DFT results

compound & symmetry & method & result \\
\hline
AgCuO2 & P63/mmc & r²SCAN+rVV10 & D(E) averaged from about 0.4 eV below to about 0.4 eV above E$_F$ 0.208 states/eV per atom; spin polarization around the Fermi energy 42.83 %; largest on-site spin moment 0.981 Bohr magnetons \\
ordered SrZnIn$_{1.5}$Ga$_{1.5}$ & C2 & HSE06 & mean atomic volume 23.8 A^3/atom \\